Simulation summary

* atomic H adsorbed on Ru(0001) precovered with 1.9 PhEt per nm², 1.59 nm² cell, PhEt: ethylbenzene: rev-vdW-DF2 shortest bond from adsorbate H to surface Ru 1.88 Å